Computed values

At the DFT-PBEsol level, the (0 0 1) CaPtSi surface (space group P2_13, no. 198) (9.5 Å thick film) shows a DOS near EF (about ±0.2 eV) of 0.589 states/eV per atom.